According to r2SCAN meta-GGA, tetragonal Co<sub>2</sub>NiPt in P4<sub>2</sub>/mmc, #131 has a mass density of 12.78 g/cm^3, a cohesive energy E<sub>c</sub> of 5.05 eV per atom and a DOS at E<sub>F</sub> of 0.696 per eV per atom. At the r2SCAN meta-GGA level, orthorhombic K<sub>2</sub>CoMnS<sub>4</sub> in C222, #21 shows a calculated E<sub>gap</sub> of 0.0 eV. At the r2SCAN meta-GGA level, tetragonal Ho<sub>2</sub>Pd<sub>2</sub>Pb in P4/mbm, #127 shows a mass density of 11.33 g/cm^3, an E<sub>hull</sub> (compound itself excluded from the hull) of -44 meV per atom and a DOS at E<sub>F</sub> of 0.52 per eV per atom. According to r2SCAN+rVV10, tetragonal CuO in P4<sub>2</sub>/m, #84 has a calculated E<sub>gap</sub> of 0.0 eV. At the r2SCAN+U level, monoclinic AgNiCl<sub>4</sub> in P2/m, #10 shows a net magnetic moment μ of 0.0 Bohr magnetons per atom. According to r2SCAN disordered spins, orthorhombic FeCl<sub>2</sub> in Pnnm, #58 (transition: Néel) has a mean-field Néel temperature T_N from disordered spin configurations of 204 K. At the r2SCAN+U level, K4ScCr2F12 in Cm shows a mass density of 3.07 g/cm^3 and an E<sub>hull</sub> (compound itself excluded from the hull) of 40 meV per atom. At the DFT (PBE) level, Tm2O2S in P-3m1 shows a bulk elastic modulus of 126 GPa. According to r2SCAN+rVV10, tetragonal CsNbO<sub>3</sub> in P4mm, #99 has a net magnetic moment μ of 0.0 Bohr magnetons per atom. Experimentally, Na4Al3Si3O12Cl (P-43n) has a formation enthalpy of -13458 kJ/mol for Na8Al6Si6O24Cl2 (sodalite, 298.15 K). At the r2SCAN meta-GGA level, sodalite (Na<sub>4</sub>Al<sub>3</sub>Si<sub>3</sub>O<sub>12</sub>Cl) shows a formation enthalpy of -2.9 eV per atom. According to r2SCAN+rVV10, Cs2OsCl4F2 in I4/mmm has a bulk elastic modulus of 15 GPa. At the r2SCAN meta-GGA level, trigonal PaNiSi in P-3m1, #164 shows a mass density of 9.96 g/cm^3, an E<sub>hull</sub> (compound itself excluded from the hull) of 13 meV per atom, a cohesive energy E<sub>c</sub> of 5.94 eV per atom and a DOS at E<sub>F</sub> of 0.84 per eV per atom.